According to DFT-PBEsol, MnCo4Ga3 [R-3m] has a density of states within about 0.4 eV of the Fermi level of 0.625 states/eV per atom and a largest spin moment on one atom of 2.912 μB.